## H2S adsorbed at the a-HfO2 surface with an F density of 6.7 per nm², intact molecule, surface coverage 0.84 nm^-2
r2SCAN+rVV10 results
remark: one small patch, and a learned potential made the glass; the surface is metastable, as it has a lower form
E_def,surf: 0.17 eV
adsorbate distortion energy: 0.00 eV
ΔE_int of the deformed adsorbate and slab: -1.06 eV
nonlocal dispersion component of E_ads: -0.15 eV
ΔZPE of adsorption: 0.09 eV
highest-frequency harmonic mode of the adsorbate: 2690 cm-1